Calculated properties

Within rev-vdW-DF2//r²SCAN+rVV10, the reaction Ru(tmm)(CO)3 → C7H5O3Ru* + H* (by C-H scission, and then H2O leaves to the gas; Ru(tmm)(CO)3 = tricarbonyl(trimethylenemethane)ruthenium) at a full inhibitor layer of ethanol (bound by EtOH + OH* → C2H5O* + H2O; 5.7 per nm²), less one molecule per cell, on wurtzite CoO(0001) with 5.7 bridging OH per nm² (a model of cobalt's native oxide) (1.40 nm² cell) (remark: not checked against measurements; other bonds change too; the inhibitors move aside, over an unknown barrier; this method nearly closes the oxide's gap) is found to have a reaction energy (from the separated reactants to the adsorbed products) of 1.08 eV and a reaction energy (from the separated reactants to the separated products) of 2.27 eV.